isolated Ni adatom on W(110) by r2SCAN+rVV10 -> distance to the closest W atom at the transition state for the easiest surface hop 2.34 angstrom, saddle-point height over the outermost atom of the clean surface, lowest-energy hopping path 1.86 angstrom, q_Bader(TS), lowest-barrier hop -0.32 e, unsigned Hirshfeld spin moment of the adatom in the transition state for the easiest hop 0.00 Bohr magnetons
isolated H atom on a single WSe2 layer by r2SCAN+rVV10 -> d_min(adatom–W) at the lowest-energy adsorption site 1.85 angstrom, perpendicular height over the clean surface's highest atom, in the most favorable site -1.66 angstrom, net atomic charge from Bader analysis at the most stable site -0.35 e, absolute Hirshfeld spin moment of the adatom at its most stable site 0.02 Bohr magnetons
a single Ru adatom on Ru(0001) with W in a quarter of its top layer by r2SCAN+rVV10 (remark: the program warned about an electronic state; the added element's arrangement is assumed) -> d_min(adatom–W) at the lowest-energy adsorption site 2.35 angstrom, perpendicular height over the clean surface's highest atom, in the most favorable site 1.78 angstrom, net atomic charge from Bader analysis at the most stable site -0.24 e, absolute Hirshfeld spin moment of the adatom at its most stable site 0.00 Bohr magnetons